According to MACE-MPA-0 (machine-learned potential), tetragonal titanium tantalum boride (TiTaB2) (P4/mmm, No. 123) (keeping the TiTaC2 lattice) has a stiffness matrix element C44 of 110.9 GPa, a ν_VRH of 0.310, a longitudinal acoustic velocity (polycrystalline average) of 8.060 km s⁻¹, a transverse sound velocity vt of the polycrystalline aggregate of 4.228 km s⁻¹ and a Debye temperature ΘD from the average sound velocity of 639.4 K.
According to PBEsol, B2 CuSc (Pm-3m, No. 221) has a stiffness matrix element C44 of 52.40 GPa, an orientationally averaged unscreened plasma frequency of 5.233 eV, a mean ρ0 × λ over crystal directions of 9.586 10⁻¹⁶ Ω m², a ν_VRH of 0.307, a longitudinal acoustic velocity (polycrystalline average) of 5.359 km s⁻¹ and a transverse sound velocity vt of the polycrystalline aggregate of 2.830 km s⁻¹.
At the PET-MAD-S 1.6 (machine-learned potential) level, Mo2GeSi3 (P4mm) shows a stiffness matrix element C44 of 184.4 GPa, a ν_VRH of 0.142, a longitudinal acoustic velocity (polycrystalline average) of 7.628 km s⁻¹, a transverse sound velocity vt of the polycrystalline aggregate of 4.926 km s⁻¹ and a Debye temperature ΘD from the average sound velocity of 672.5 K.
According to PET-OMat-S (machine-learned potential), rhombohedral Nb3CN (R3m, No. 160) has a stiffness matrix element C44 of 84.11 GPa, a ν_VRH of 0.325, a longitudinal acoustic velocity (polycrystalline average) of 6.845 km s⁻¹, a transverse sound velocity vt of the polycrystalline aggregate of 3.486 km s⁻¹ and a Debye temperature ΘD from the average sound velocity of 494.6 K.
At the PET-OMat-S (machine-learned potential) level, Ti2NbCN2 (I4mm) shows a stiffness matrix element C44 of 137.6 GPa, a ν_VRH of 0.244, a longitudinal acoustic velocity (polycrystalline average) of 8.822 km s⁻¹, a transverse sound velocity vt of the polycrystalline aggregate of 5.135 km s⁻¹ and a Debye temperature ΘD from the average sound velocity of 778.0 K.
At the PBE level, cubic Zn-In compound ZnIn2 (Fm-3m, No. 225) shows a stiffness matrix element C44 of 13.08 GPa, a ν_VRH of 0.361, a longitudinal acoustic velocity (polycrystalline average) of 3.070 km s⁻¹, a transverse sound velocity vt of the polycrystalline aggregate of 1.431 km s⁻¹ and a Debye temperature ΘD from the average sound velocity of 164.1 K.
According to SevenNet-l3i5 (machine-learned potential), Pt2CuAl (I-4m2) has a stiffness matrix element C44 of 15.65 GPa, a ν_VRH of 0.425, a longitudinal acoustic velocity (polycrystalline average) of 4.042 km s⁻¹, a transverse sound velocity vt of the polycrystalline aggregate of 1.456 km s⁻¹ and a Debye temperature ΘD from the average sound velocity of 202.3 K.
According to PET-OMAD-S (machine-learned potential), alpha-Li3Sb has a stiffness matrix element C44 of 14.16 GPa, a ν_VRH of 0.182, a longitudinal acoustic velocity (polycrystalline average) of 4.395 km s⁻¹, a transverse sound velocity vt of the polycrystalline aggregate of 2.740 km s⁻¹ and a Debye temperature ΘD from the average sound velocity of 335.5 K.